Calculated properties

crystal	case	method	remark	net Pt growth per cycle at 100 °C [atoms/nm²]
thermal ALD of Pt on Pt(111) from CpPtMe3, then H2	doses: 10 Pa for 2 s then 100 Pa for 10 s, with 5 s purges	a mean-field microkinetic model on r²SCAN+rVV10//rev-vdW-DF2 (worse than guessing on published processes)	this model missed its lab check; the precursor already loosens a ligand as it lands; the model has no sink for the precursor's carbon, so any that stays limits growth; no growth of Pt; that may be false, as this functional puts deposition too far uphill	0.14